Simulation summary

formula  symmetry  case  functional  remark  total magnetic moment per cell [μB]  largest atomic spin magnetic moment [μB]
1T-TiSe2  P-3m1, #164  Re substitutional on Ti, doped with 11.1% rhenium  DFT (PBEsol)  doubtful  0.518  0.368